First-principles data

We ran hybrid DFT (HSE06) on Co1 Rh1 Si2 Sr1 [I-4m2] and found that its N(E) within ~0.4 eV of EF is 0.239 states/eV per atom.
We ran r2SCAN+rVV10 on Co1 Hf2 Sb1 [P2_1/m] and found that its N(E) within ~0.4 eV of EF is 0.588 states/eV per atom.
We ran DFT (r2SCAN) on Ti substituting for In (Ti_In) (4-fold site) in In3 S4 [I4_1/amd] (1 of 12 replaced) and found that its N(E) within ~0.4 eV of EF is 0.310 states/eV per atom, its spin polarization near EF is 6.18 %, its net spin magnetisation per cell is 1.998 Bohr magnetons and its largest on-site spin moment is 1.300 Bohr magnetons.
When a neutral Ga vacancy (5-fold site) in Ca2Rh4InGa3 [P-4m2] (30-atom cell) is calculated with DFT (r2SCAN), the N(E) within ~0.4 eV of EF is 0.453 states/eV per atom.
When S1 Se3 Te2 Zr3 [P3m1] is calculated with rVV10, the N(E) within ~0.4 eV of EF is 0.277 states/eV per atom.
When Sc substituting for Zr (Sc_Zr) (8-fold site) in Ni1 Sb3 Zr5 [P6_3/mcm] (1 of 20 replaced) is calculated with DFT (r2SCAN), the N(E) within ~0.4 eV of EF is 0.631 states/eV per atom.
We ran DFT (r2SCAN) on a neutral Co-site vacancy (V_Co) (site 2 of 7) in Co7 Ge2 Pd1 Si2 [Pm] (24 atoms/cell) and found that its N(E) within ~0.4 eV of EF is 0.611 states/eV per atom, its spin polarization near EF is -38.53 %, its net spin magnetisation per cell is 10.76 Bohr magnetons and its largest on-site spin moment is 1.434 Bohr magnetons.
We ran N12 on a neutral Mn-site vacancy (V_Mn) (site 2 of 2) in As1 Au1 C2 Mn4 [P-6m2] (32 atoms/cell) and found that its N(E) within ~0.4 eV of EF is 0.672 states/eV per atom, its spin polarization near EF is -25.66 %, its net spin magnetisation per cell is 30.32 Bohr magnetons and its largest on-site spin moment is 2.438 Bohr magnetons.
We ran vdW-DF2 on Au substituting for Mg (Au_Mg) in Mg1 Sn1 Ti2 [P4/mmm] (1 of 8 replaced) and found that its N(E) within ~0.4 eV of EF is 1.045 states/eV per atom.
We ran DFT (PBEsol) on As1 Co2 Fe2 P3 Pd4 [Fmm2] and found that its N(E) within ~0.4 eV of EF is 0.682 states/eV per atom, its G_Hill is 62.12 GPa, its E_VRH is 169.1 GPa, its maximum zone-centre phonon frequency ω_max of the modelled cell is 446.4 1/cm, its formation energy referenced to the P-4m2 phases of FeCoPd2P2 and FeCoPd2As2 is 6.060 meV per atom and its polycrystalline Poisson's ratio ν (Hill average) is 0.361.
When Mo substituting for Sc in Sc2SbSe [R-3m] (1 in 14) is calculated with N12, the N(E) within ~0.4 eV of EF is 0.498 states/eV per atom.
When neutral Ag on the Cu site (Ag_Cu) (site 1 of 2) in Ag1 Cu2 I4 [I-4] (35 atoms/cell) is calculated with DFT (PBEsol), the N(E) within ~0.4 eV of EF is 0.679 states/eV per atom.